Simulation summary

Cu6ZnGa3 (P21/m) was studied in r2SCAN, where its density equals 8.63 g/cm³, its energy above competing phases equals 30 meV/atom, its cohesive energy equals 3.43 eV/atom and its states at Fermi level equals 0.25 per eV per atom. sodalite-type Sr4Al6O12S was studied in r2SCAN, where its density equals 3.07 g/cm³, its energy above competing phases equals 8 meV/atom and its cohesive energy equals 6.10 eV/atom. Within r2SCAN+rVV10, CuSn3Ge8Te12 (#8) is found to have a density of 6.13 g/cm³, an energy above competing phases of 54 meV/atom, a cohesive energy of 3.28 eV/atom and a states at Fermi level of 0.26 per eV per atom. Within r2SCAN+rVV10, BaPt4Ge12 (#204) is found to have a density of 9.07 g/cm³, an energy above competing phases of 7 meV/atom, a cohesive energy of 4.82 eV/atom and a states at Fermi level of 0.50 per eV per atom. Mg2In6Sn (#2) was studied in r2SCAN+rVV10, where its density equals 6.38 g/cm³, its cohesive energy equals 2.60 eV/atom and its states at Fermi level equals 0.42 per eV per atom. G-phase Mg6Ni16Ge7 was studied in r2SCAN, where its density equals 7.09 g/cm³, its energy above competing phases equals -35 meV/atom, its cohesive energy equals 4.20 eV/atom and its states at Fermi level equals 0.65 per eV per atom. Within r2SCAN, LaNiAl6 (#123) is found to have a density of 4.02 g/cm³, an energy above competing phases of -12 meV/atom, a cohesive energy of 4.23 eV/atom and a states at Fermi level of 0.22 per eV per atom. Within r2SCAN, RbLiCeO3 (#63) is found to have a density of 4.74 g/cm³, an energy above competing phases of -7 meV/atom and a cohesive energy of 5.19 eV/atom. half-Heusler NbRuSb was studied in r2SCAN+rVV10, where its density equals 9.04 g/cm³, its energy above competing phases equals -201 meV/atom and its cohesive energy equals 5.94 eV/atom. Within r2SCAN, K2AuAs (Cmcm) is found to have a density of 4.94 g/cm³, an energy above competing phases of -56 meV/atom and a cohesive energy of 2.63 eV/atom. Pt8Sn (#139) was studied in r2SCAN, where its density equals 19.75 g/cm³, its energy above competing phases equals 5 meV/atom, its cohesive energy equals 5.58 eV/atom and its states at Fermi level equals 1.00 per eV per atom. Within r2SCAN, Sr2Cu3 (#63) is found to have a density of 4.92 g/cm³, an energy above competing phases of 41 meV/atom, a cohesive energy of 3.08 eV/atom and a states at Fermi level of 0.47 per eV per atom.